| crystal | space group | case | theory | remark | result |
|---|---|---|---|---|---|
| AlMoCN | P3m1 | neutral C vacancy, 36-atom cell | r2SCAN | - | mean radial shift ⟨Δr⟩ of the defect's first neighbours (negative if inward) -0.165 Å; greatest distance moved by any host atom 0.240 Å |
| RhCo2Ni | P4mm | neutral Rh vacancy, 32-atom cell | r2SCAN | - | mean radial shift ⟨Δr⟩ of the defect's first neighbours (negative if inward) -0.042 Å; greatest distance moved by any host atom 0.122 Å |
| Ta3Cu2 | I4/mmm | neutral Ta vacancy (9-fold site), 25-atom cell | r2SCAN | doubtful: the result may have an error that comes from the set-up or the analysis | mean radial shift ⟨Δr⟩ of the defect's first neighbours (negative if inward) -0.112 Å |
| Ti2SnPtS8 | P3m1, no. 156 | Sn_S[0] center (site 5 of 8), 36-atom simulation cell | r2SCAN+rVV10 | - | mean radial shift ⟨Δr⟩ of the defect's first neighbours (negative if inward) 0.098 Å; greatest distance moved by any host atom 0.625 Å |
| Ta7VC8 | P-1, no. 2 | Vac_C[0] center (site 3 of 4), 32-atom simulation cell | r2SCAN | - | mean radial shift ⟨Δr⟩ of the defect's first neighbours (negative if inward) 0.054 Å; greatest distance moved by any host atom 0.136 Å |
| Pt2Pd5Al | Pbam, no. 55 | V_Al[0] center, 32-atom simulation cell | r2SCAN | - | mean radial shift ⟨Δr⟩ of the defect's first neighbours (negative if inward) -0.010 Å; greatest distance moved by any host atom 0.102 Å |
| TiCu3S4 | I-42m, no. 121 | S_Ti[0] center, 32-atom simulation cell | r2SCAN | - | mean radial shift ⟨Δr⟩ of the defect's first neighbours (negative if inward) 0.098 Å; greatest distance moved by any host atom 0.280 Å |
| NbNi5 | F-43m | neutral Ni-on-Nb antisite, 24-atom cell | r2SCAN | - | mean radial shift ⟨Δr⟩ of the defect's first neighbours (negative if inward) 0.001 Å; greatest distance moved by any host atom 0.040 Å |